Computed values

rhombohedral NiMn₂TiO₆ (nickel manganese titanium oxide) in No. 146
functional: r²SCAN
remark: doubtful
hole mass (harmonic mean over directions): 1.330 m_e

tetragonal HfSnO₄ (hafnium tin oxide) in No. 115, at 9 GPa
functional: GGA-PBEsol
hole mass (harmonic mean over directions): 1.460 m_e